Calculated properties

Task: estimate the DFT (r2SCAN) result for the 197Au Mössbauer resonance in Au4SiP8 [I41/a].
Answer: gold quadrupole splitting Δ 4.31 mm/s, electric field gradient (EFG) V_zz at gold nuclei 40.6 ×10²¹ V/m² and electric field gradient asymmetry η at the gold nucleus 0.07